dissociative electron attachment to gas-phase AlI3 yielding I⁻ and AlI2 by B2GP-PLYP-D3(BJ)//ωB97X-D3(BJ) (remark: not checked against measurements) => thermodynamic threshold energy at 0 K 0.40 eV
gas-phase ion-pair formation e⁻ + Si(OH)2(OEt) → Si(OH)2⁺ + OEt⁻ + e⁻ by ωB97M-V//ωB97X-D3(BJ) (remark: not checked against measurements) => thermodynamic threshold energy at 0 K 10.18 eV
the gas-phase dissociative ionization e⁻ + IrI(CO)3 → IrI(CO)2 + CO⁺ + 2 e⁻ by B2GP-PLYP-D3(BJ)//ωB97X-D3(BJ) (remark: not checked against measurements) => thermodynamic threshold energy at 0 K 15.69 eV
gas-phase dissociative electron attachment e⁻ + PH2(OtBu) → PH2 + OtBu⁻ by PBE0-D3(BJ)//ωB97X-D3(BJ) (remark: not checked against measurements) => thermodynamic threshold energy at 0 K 1.52 eV
gas-phase dissociative electron attachment e⁻ + TiMeF2 → TiF2⁻ + CH3 by CCSD(T)//ωB97X-D3(BJ) (remark: not checked against measurements) => thermodynamic threshold energy at 0 K 1.78 eV
dissociative electron attachment to gas-phase RuCl(CO) yielding Cl⁻ and Ru(CO) by B2GP-PLYP-D3(BJ)//ωB97X-D3(BJ) (remark: not checked against measurements; a ground state's spin is unsure) => thermodynamic threshold energy at 0 K -0.06 eV
gas-phase dissociative ionization e⁻ + FeCpH(CO)2 → FeCpH(CO) + CO⁺ + 2 e⁻ by ωB97M-V//ωB97X-D3(BJ) (remark: not checked against measurements; the double hybrid and the other functionals disagree) => thermodynamic threshold energy at 0 K 15.69 eV
SnH2Br + Br⁺ + 2e⁻ channel in the electron ionization of gas-phase SnH2Br2 by CCSD(T)//ωB97X-D3(BJ) (remark: not checked against measurements) => thermodynamic threshold energy at 0 K 14.99 eV
the gas-phase dissociative electron attachment e⁻ + Si(CH2Ph)F3 → Si(CH2Ph)F2 + F⁻ by PBE0-D3(BJ)//ωB97X-D3(BJ) (remark: not checked against measurements) => thermodynamic threshold energy at 0 K 3.51 eV
gas-phase dissociative ionization e⁻ + SnCl(OMe) → SnCl + OCH3⁺ (rearranged) + 2 e⁻ by CCSD(T)//ωB97X-D3(BJ) (remark: not checked against measurements) => thermodynamic threshold energy at 0 K 10.68 eV
gas-phase dissociative ionization e⁻ + AlH(OiPr) → Al(OiPr) + H⁺ + 2 e⁻ by PBE0-D3(BJ)//ωB97X-D3(BJ) (remark: not checked against measurements) => thermodynamic threshold energy at 0 K 15.11 eV
dissociative electron attachment to gas-phase Ga(OAc)2 forming OAc⁻ and Ga(OAc) by r2SCAN-D4//ωB97X-D3(BJ) (remark: not checked against measurements) => thermodynamic threshold energy at 0 K -0.62 eV
reaction Co(O2CH)(g) + e⁻ → Co⁺(g) + O2CH⁻(g) + e⁻ by B2GP-PLYP-D3(BJ)//ωB97X-D3(BJ) (remark: not checked against measurements; the double hybrid and the other functionals disagree; spin-contaminated; an electronic state is unsure) => thermodynamic threshold energy at 0 K 7.33 eV
gas-phase ion-pair formation e⁻ + Ti(NH2)(NMe2) → Ti(NH2)⁺ + NMe2⁻ + e⁻ by r2SCAN-D4//ωB97X-D3(BJ) (remark: not checked against measurements; a structure keeps a stray imaginary mode) => thermodynamic threshold energy at 0 K 9.49 eV
gas-phase dissociative ionization e⁻ + Mg(NH2)(NEt2) → Mg(NH2)⁺ + NEt2 + 2 e⁻ by ωB97M-V//ωB97X-D3(BJ) (remark: not checked against measurements) => thermodynamic threshold energy at 0 K 10.08 eV
dissociative electron attachment to gas-phase MnO3Cl yielding Cl⁻ and MnO3 by CCSD(T)//ωB97X-D3(BJ) (remark: not checked against measurements; some of this molecule's thresholds have a large triples correction; spin-contaminated) => thermodynamic threshold energy at 0 K -0.46 eV
gas-phase dissociative electron attachment e⁻ + SiCpH3 → SiCpH2⁻ (rearranged) + H by PBE0-D3(BJ)//ωB97X-D3(BJ) (remark: not checked against measurements) => thermodynamic threshold energy at 0 K 2.18 eV
the gas-phase dissociative ionization e⁻ + Co(CO)2(NO)(PH3) → Co(CO)(NO)(PH3) + CO⁺ + 2 e⁻ by r2SCAN-D4//ωB97X-D3(BJ) (remark: not checked against measurements) => thermodynamic threshold energy at 0 K 15.86 eV
gas-phase dissociative electron attachment e⁻ + Si(nPr)Cl2 → Si(nPr)Cl⁻ + Cl by CCSD(T)//ωB97X-D3(BJ) (remark: not checked against measurements) => thermodynamic threshold energy at 0 K 2.41 eV
the gas-phase ion-pair formation e⁻ + CH2tBu → CH3C(CH)(CH3)2⁺ (rearranged) + H⁻ + e⁻, parent molecule: neopentyl radical by ωB97M-V//ωB97X-D3(BJ) (remark: not checked against measurements; unsure, as CCSD(T) disagrees) => thermodynamic threshold energy at 0 K 8.89 eV
gas-phase dissociative electron attachment e⁻ + MeCpH → MeCp + H⁻, parent molecule: 1-methylcyclopentadiene by CCSD(T)//ωB97X-D3(BJ) (remark: not checked against measurements) => thermodynamic threshold energy at 0 K 2.73 eV
gas-phase dissociative electron attachment e⁻ + SiMe2(NiPr2) → SiMe(NiPr2) + CH3⁻ by PBE0-D3(BJ)//ωB97X-D3(BJ) (remark: not checked against measurements) => thermodynamic threshold energy at 0 K 2.24 eV
gas-phase electron-impact dissociative ionization e + LaFCl2 → LaCl2⁺ + F + 2e by B2GP-PLYP-D3(BJ)//ωB97X-D3(BJ) (remark: not checked against measurements) => thermodynamic threshold energy at 0 K 12.62 eV
the gas-phase dissociative electron attachment e⁻ + SiF3(NHtBu) → SiF3⁻ + NHtBu by PBE0-D3(BJ)//ωB97X-D3(BJ) (remark: not checked against measurements) => thermodynamic threshold energy at 0 K 2.39 eV
gas-phase dissociative electron attachment e⁻ + Me2S → CH3SCH2 + H⁻, parent molecule: dimethyl sulfide by r2SCAN-D4//ωB97X-D3(BJ) (remark: not checked against measurements) => thermodynamic threshold energy at 0 K 3.06 eV
gas-phase ion-pair formation e⁻ + Mo(vinyl)F5 → Mo(vinyl)F4⁺ + F⁻ + e⁻ by B2GP-PLYP-D3(BJ)//ωB97X-D3(BJ) (remark: not checked against measurements) => thermodynamic threshold energy at 0 K 8.76 eV
the gas-phase dissociative ionization e⁻ + TaCl5(thf) → TaCl4(thf) + Cl⁺ + 2 e⁻, thf: tetrahydrofuran by r2SCAN-D4//ωB97X-D3(BJ) (remark: not checked against measurements) => thermodynamic threshold energy at 0 K 16.91 eV
gas-phase dissociative electron attachment e⁻ + Si(iBu)F3 → SiF3 + iBu⁻ by r2SCAN-D4//ωB97X-D3(BJ) (remark: not checked against measurements) => thermodynamic threshold energy at 0 K 3.98 eV
the gas-phase dissociative ionization e⁻ + POI2 → POI⁺ + I + 2 e⁻ by r2SCAN-D4//ωB97X-D3(BJ) (remark: not checked against measurements) => thermodynamic threshold energy at 0 K 10.62 eV
the gas-phase dissociative ionization e⁻ + InMe(SH) → In(SH)⁺ + CH3 + 2 e⁻ by B2GP-PLYP-D3(BJ)//ωB97X-D3(BJ) (remark: not checked against measurements) => thermodynamic threshold energy at 0 K 9.24 eV
gas-phase dissociative electron attachment e⁻ + AsH2(OSiMe3) → AsH2 + OSiMe3⁻ by B2GP-PLYP-D3(BJ)//ωB97X-D3(BJ) (remark: not checked against measurements) => thermodynamic threshold energy at 0 K 0.54 eV
the gas-phase ion-pair formation e⁻ + SiF2I → SiF2⁺ + I⁻ + e⁻ by ωB97M-V//ωB97X-D3(BJ) (remark: not checked against measurements) => thermodynamic threshold energy at 0 K 8.78 eV